Calculated properties

[RPBE on r²SCAN geometries] TiSi2 (space group Cmcm), diffusion of interstitial tungsten, lattice constants a < c < b (remark: not checked against measurements): diffusion barrier along [100] = 2.12 eV, migration energy in the (010) plane = 2.13 eV, upper-bound activation energy for migration in three dimensions = 3.27 eV, solution energy at the highest saddle point, relative to bulk W = 6.10 eV
[RPBE on r²SCAN geometries] WSi2 (space group I4/mmm), gallium atom occupying a silicon lattice site, rich limits from the elemental reference phases or the onset of spontaneous vacancy formation, neglecting secondary compound phases (remark: not checked against measurements; may not be converged with the cell's size): dissolution energy of Ga from bulk Ga (W-rich) = 0.02 eV, dissolution energy of Ga from bulk Ga (Si-rich) = 0.48 eV
[HSE06 on r²SCAN geometries] Ga-Zn-O in the amorphous phase (Ga:Zn at. ratio 2:1), O atom (bonded to 2 Ga and 2 Zn; 3.68 Å from the defect) at an O vacancy holding one H (charge +1; as H on metal; the missing O was bonded to 2 Ga and 1 Zn; nearest metals Zn at 1.9 Å, Ga at 2.0 Å, Ga at 2.5 Å, Ga at 3.1 Å and Ga at 3.2 Å) (remark: such values missed their lab check; a learned potential made the glass): C_Q (e²qQ/h) of ¹⁷O = 1.77 MHz
[ωB97M-V/C-PCM//B3LYP-D4] aqueous cleavage of the Si-O bond of Si(OH)3-OB(OH)3⁻ (a cluster model of borosilicate glass) by H3PO4 with H3O⁺, 1 M pre-complexed etchant, +3 explicit H2O, associative route (remark: this method missed its lab check): free energy of the pre-reaction complex with respect to the isolated reactants at 25 °C = -58.9 kJ mol⁻¹, G_rel of the 1st TS (forming Si–O bond, 25 °C, zero at separated reactants) = -2.0 kJ mol⁻¹, ΔG of the first intermediate (adduct) vs. separated reactants at 25 °C = -8.9 kJ mol⁻¹, G_rel of the 2nd TS (H transfer, 25 °C, reference: reactants at infinite separation) = -2.5 kJ mol⁻¹, ΔG(IM2) relative to isolated reactants (adduct, T = 25 °C) = -9.1 kJ mol⁻¹, G(TS3, Si-O breaking) − ΣG(isolated reactants) at 25 °C = -7.5 kJ mol⁻¹